Calculated properties

PET-MAD-S 1.6 (machine-learned potential) predicts that trigonal ordered Mg0.25Cd0.25Hg0.25Zn0.25S (#143) has a G_Hill of 18.71 GPa, a VRH Young's modulus of 50.89 GPa, a maximum zone-centre phonon frequency ω_max of the modelled cell of 371.6 1/cm and an energy of mixing ΔE_mix (reference states: MgCd2ZnS4 and MgHg2ZnS4, both in space group P3m1) of 0.077 meV atom⁻¹. DFT-PBEsol gives the (010) surface of orthorhombic FeNiB (#46) (thickness t = 5.0 Å) a γ_surf of 3.24 J/m². PBE+D3(BJ) gives monoclinic ordered Hf0.5Zr0.5SSe (#8) a volume of 23.0 Å³/atom. DFT (r2SCAN) gives the N_{i}^× defect in L12 ScAl3 (32-atom supercell) an electronic density of states near the Fermi level (within about 0.4 eV) of 0.328 states/eV per atom.